Computed values

Cr₂RhTe₄ [Fdd2] by r2SCAN => maximum ρλ over the transport axes 81.7 ×10⁻¹⁶ Ω m², degree of transport spin polarisation 90 %
MnNiAl12 [Amm2] by r2SCAN => magnitude of C_Q(Ni) 2.59 MHz, highest nuclear quadrupole resonance frequency of nickel 1.44 MHz
Co₃Ge₂Sc [P6/mmm] by r2SCAN => occupation n_3d per Sc atom 1.8, occupied Sc 3d band centre relative to E_F -2.11 eV, occupation n_3d per Co atom 7.9, occupied Co 3d band centre relative to E_F -2.01 eV, occupation n_4s per Ge atom 1.4, occupied Ge 4s band centre relative to E_F -9.80 eV
In₅Pd₂Sc₄ [P2/m] by r2SCAN => electronic DOS at the Fermi energy 0.58 per eV per atom